1. CaC2-type barium dioxide, silicon substitutional on oxygen, substitution level 1/16: optB88-vdW (remark: doubtful: it includes the strain energy of another functional's geometry) substitutional energy 4.48 eV
2. BaZn2Sb2 [#129], (100) slab, t_film = 12.6 Å: BEEF-vdW (remark: doubtful: it includes the strain energy of another functional's geometry) specific surface energy 0.38 J/m²
3. Ti4Nb2CN5 [C2/m], (100) surface, 4.5 Å film: HSEsol computed band gap 0.00 eV
4. BaSn2Te3 [#15], (100) slab, t_film = 14.0 Å: TM electron affinity (EA) 4.33 eV
5. HfZr5Ru4 [P4/mmm], Pt substituting for Ru (site 1 of 2), 25% Pt: HSE12 density of states N(E) averaged over approximately EF ± 0.4 eV 0.437 states/eV per atom
6. Cu3SbSe4 [#31], tellurium substitutional on selenium (site 1 of 3), substitution level 1/16: PBEsol density of states N(E) averaged over approximately EF ± 0.4 eV 0.441 states/eV per atom
7. Zr3NbCo8 [#8]: r²SCAN a 8.326 Å, b-axis length 4.807 Å, lattice parameter c 8.333 Å
8. LaIr2Al3 [#63], (110) slab, t_film = 18.5 Å: HSE06 computed band gap 0.00 eV
9. Ca2IrPt3Al4 [#21], gallium substitutional on aluminum (site 1 of 3), substitution level 1/12: PBEsol substitutional energy 0.35 eV
10. Y3CuAl5, slab cut parallel to the (10-10) plane, approximately 12 Å thick, indexed in the ordered unit cell, with Lu on the outermost Y sites: r²SCAN density of states N(E) averaged over approximately EF ± 0.2 eV 0.408 states/eV per atom
11. OsRuP4 [#10], (110) slab, t_film = 7.5 Å: r²SCAN specific surface energy 1.70 J/m²
12. AuInO2 [#166]: HSE06 computed band gap 1.05 eV
13. rhombohedral dibismuth triselenide [#166], scandium substitutional on bismuth, substitution level 1/14: PET-OMAD-S (machine-learned potential) (remark: doubtful: it includes the strain energy of another functional's geometry) substitutional energy -3.04 eV
14. Ta3Cu2Al3 [P3m1]: PET-OMAD-S (machine-learned potential) average volume per atom 16.3 Å³/atom
15. Rb2AuCl [#166], (10-10) slab, t_film = 6.8 Å: mBEEF electron affinity (EA) 3.09 eV
16. La3TiSb5 [P63/mcm], As substituting for Sb (8-fold site), 1 in 20: PBEsol substitutional energy -0.14 eV
17. LaAlS3 [#167]: OFR2 average electron effective mass 0.79 m_0
18. Nb5Si3 [Fmmm], V substituting for Nb (4-fold site), 1 in 20: r²SCAN density of states N(E) averaged over approximately EF ± 0.4 eV 0.408 states/eV per atom
19. MgHg2Zn3Te6 [#156], aluminum substitutional on mercury (site 2 of 2), substitution level 1/8: r²SCAN+D3(BJ)-ATM (remark: doubtful) substitutional energy 0.04 eV
20. SrPt2CuSi2 [#164], (10-10) slab, t_film = 7.2 Å: HSE06 (remark: doubtful: it includes the strain energy of another functional's geometry) specific surface energy 1.63 J/m²
21. Sn2Si5CGe6 [P1]: HSE06 computed gap between the highest occupied and lowest unoccupied levels 0.035 eV
22. Y4ScAs5 [#87], (100) slab, t_film = 9.0 Å: r²SCAN+SOC electron affinity (EA) 3.93 eV
23. Ti3AuC [#63], nitrogen substitutional on carbon, substitution level 1/6: PBEsol density of states N(E) averaged over approximately EF ± 0.4 eV 0.768 states/eV per atom
24. LaNi2Pt2Ga6 [#38]: OFR2 average volume per atom 15.8 Å³/atom